amorphous GaZnO_x (Ga/Zn = 5/1), Ga atom (bonded to 4 O; 3.69 Å from the defect) at an O vacancy holding two H (charge 0; as two H on metals; the missing O was bonded to 3 Ga; nearest metals Ga at 1.6 Å, Ga at 2.0 Å, Ga at 2.1 Å, Ga at 3.5 Å and Ga at 3.5 Å)
functional: HSE06 on r2SCAN geometries
remark: such values missed their lab check; a learned potential made the glass
⁷¹Ga quadrupolar coupling constant C_Q: 28.4 MHz

Ni(cyclo[CCHCHCHCH])(NO) adsorbed on Ni-terminated δ-Ni2Si(100) (axes b < a < c)
functional: rev-vdW-DF2
minimum adsorbate–surface Ni–Si distance: 2.26 Å
shortest adsorbate-surface Ni-Ni bond length: 2.44 Å
minimum adsorbate–surface C–Ni distance: 2.10 Å
minimum adsorbate–surface N–Ni distance: 1.82 Å
Ni–C bond distance in the adsorbate: 1.94 Å
length of the longest C-C bond within the adsorbed species: 1.46 Å

bare amorphous InGaZnO4, Ta atom (bonded to 5 Cl, and to O of the surface) of intact adsorbed TaCl5, coverage 0.86 per nm²
functional: r2SCAN ΔSCF on r2SCAN+rVV10 geometries
remark: its lab check passed, but had no case like this; one small patch, and a learned potential made the glass; partly dissociated, with a bond stretched by over 18%; its calibration, in a metal, may not carry over; a bond of the surface opens; less sure, as electrons probably drifted into a level that the hole pulls down; less sure for a transition metal in a compound
BE(Ta 4f7/2) relative to E_vac of the surface prior to adsorption (single-line experimental calibration): 32.77 eV

α-AlF3(01-12) at the pentacoordinated surface site, top Al atom (originally bonded to 5 F) carrying 1 TMEDA (TMEDA = tetramethylethylenediamine), cell area 1.92 nm²
functional: r2SCAN+rVV10
Bader charge on Al: 2.64 e
combined Bader charge of the ligands: 0.14 e
outward displacement of the Al atom: 0.40 Å
smallest bond length linking the aluminum atom to the surface: 1.75 Å
number of bonds still linking the Al atom to the surface: 5

gaseous Zr(MeCp)2(OMe), name: methoxobis(methylcyclopentadienyl)zirconium
functional: ωB97X-D3(BJ)
shortest distance from the central zirconium atom to a ligand carbon atom: 2.465 Å
longest center-to-ligand Zr–C distance: 2.552 Å
distance between the zirconium and oxygen atoms: 1.958 Å
MeCp-Zr-MeCp angle: 133 degrees
smallest MeCp-Zr-O angle: 111 degrees
largest MeCp-Zr-O angle: 116 degrees

ZnCl2* → ZnCl* + Cl* on Co(0001)
functional: RPBE//rev-vdW-DF2
remark: the saddle is mainly another motion than the bond's breaking; further bonds break past the saddle
reaction barrier measured from the adsorbed reactant: 0.08 eV
Ea,app (from the gas-phase reactant): -0.43 eV

180° domain wall parallel to (31-40) in AgI (wurtzite, P6_3mc), IDB* inversion domain boundary, kinks every 3½ unit cells, wall step by motion of these kinks
functional: r2SCAN+rVV10
lav(Ag), domain interior: 2.821 Å
⟨d(Ag)⟩ at the DW: 2.851 Å
avg. Ag bond length, DW migration TS: 2.845 Å

decomposition of chemisorbed or physisorbed CH3CH to surface-bound CH2CH and H on N/Ti-terminated TiN(100)
functional: harmonic transition-state theory on optB88-vdW//rev-vdW-DF2
remark: the same calculation in rev-vdW-DF2 missed its lab check on barriers
log10 of the forward rate constant in s⁻¹ at 200 °C: 2.5
log10 of the forward rate constant in s⁻¹ at 300 °C: 4.4
log10 of the forward rate constant in s⁻¹ at 400 °C: 5.7
log₁₀(k_−1/s⁻¹), reverse step, per site with θ = 1 for each reacting adsorbate, T = 300 °C: 4.4

initially bare CoSi2(111), ending in a Si-Co-Si trilayer, after adsorbing 8.2 H per nm², cell area 1.10 nm²
functional: r2SCAN+rVV10
Q_Bader (mean, before modification) of surface Co that ends up bonded to 1 added H: -1.02 e
⟨q_Bader⟩ after modification, surface Co coordinated by 1 added H: -0.91 e
dbb(Co–Si), mean over intact back bonds, before modification, surface Co bonded to 1 added H: 2.287 Å
mean Co–Si back-bond length after modification, intact back bonds of surface Co bonded to 1 added H: 2.307 Å

solid Zn(C7H9N)2(C5H9OS)2 (C7H9N has SMILES Cc1cncc(C)c1, C5H9OS has SMILES CC(C)(C)C(=O)[S-]), molecular crystal, space group P-1, 2 formula units per primitive cell, an ordered model of a disordered crystal
functional: rev-vdW-DF2
ρ: 1.317 g/cc

the reaction NO* → N* + O* on Si-terminated hexagonal MoSi2(10-11)
functional: optB88-vdW//rev-vdW-DF2
remark: not checked against measurements
ΔE of reaction with adsorbates at infinite separation: -2.45 eV

amorphous SiO2 with 4.1 F atoms/nm², N atom (bonded to 2 C, and to Si of the surface) of intact adsorbed pyridine, adsorption density 0.69 nm⁻²
functional: r2SCAN ΔSCF on r2SCAN+rVV10 geometries
remark: its lab check passed, but had no case like this; one small patch, and a learned potential made the glass; the surface is metastable, as it has a lower form
BE(N 1s) relative to E_vac of the surface prior to adsorption (single-line experimental calibration): 406.20 eV